Task: estimate the HSE06 hybrid DFT result for Ti on La's site in hexagonal La2O3 (P-3m1) (charge 0, spin 1/2, about Cs symmetry, nucleus: La with 7 O at 2.37 to 2.79 Å, 3.95 Å from the atom with the most spin, mean of 2 alike) (remark: hardly checked against measurements for such a metal; the isotropic part lacks core polarization).
Answer: isotropic ¹³⁹La hyperfine coupling a -2.60 MHz and axial ¹³⁹La hyperfine coupling b (A∥ = a + 2b) 0.22 MHz